Crystal	Space group	Case	Theory	Remark	Result
Ta$_{5}$Si$_{3}$	Fmmm, #69	Fe$_{\mathrm{Si}}$ (10-fold site), site fraction 1/12	hybrid DFT (HSE06)	-	density of states within about 0.4 eV of the Fermi energy 0.264 states/eV per atom; spin polarisation near the Fermi level -11.29 %; net spin magnetic moment per cell 3.251 Bohr magnetons; highest spin magnetic moment among all atomic sites 3.189 Bohr magnetons
Mo$_{3}$Ru$_{5}$	P-6m2, #187	-	PET-MAD-S 1.6 (machine-learned potential)	-	K$_{0}$ 226 GPa
Sr$_{2}$AuBi	-	(110) surface slab, ~8 Å thick, outermost Bi replaced by Sb	hybrid DFT (HSE06)	-	calculated energy gap 0.3 eV
Ni$_{2}$AgIn	P-6m2, #187	Hg$_{\mathrm{Ag}}$ (site 2 of 3), site fraction 1/9	DFT (LDA)	-	density of states within about 0.4 eV of the Fermi energy 0.970 states/eV per atom
MgGaNO(100)	Pca2$_{1}$, #29	film thickness 11.2 Å	DFT (LDA)	-	calculated energy gap 1.6 eV
NbMoO4	I-4m2	neutral Nb vacancy, 30-atom cell	hybrid DFT (HSE06)	doubtful: the run may have ended in a false, metastable or unconverged electronic or spin state	density of states within about 0.4 eV of the Fermi energy 0.295 states/eV per atom
SrCo$_{2}$GeP	I4mm, #107	-	DFT (r2SCAN)	-	formation energy from the elements -0.6 eV per atom
Zr6FeCo5	Cmmm	(010) surface, 6.7 Å film	DFT-PBEsol	-	surface energy γ 1.8 J m⁻²
Ga$_{5}$Al$_{2}$Sb$_{7}$	I-4m2, #119	-	DFT (LDA)	-	calculated E$_{LUMO}$ − E$_{HOMO}$ 0.185 eV
AgCu$_{2}$Zn$_{3}$(110)	P4/mmm, #123	film thickness 4.0 Å	SevenNet-l3i5 (machine-learned potential)	-	surface energy γ 1.0 J m⁻²
TaCrGaC(11-20)	P-3m1, #164	film thickness 4.5 Å	DFT-PBEsol	-	total magnetic moment per atom 0.1 μ_B/atom
CdSbO$_{2}$F	P2$_{1}$/m, #11	two-dimensional crystal, 2 monolayers	HSE06+D3	-	cleaving energy 1.1 J m⁻²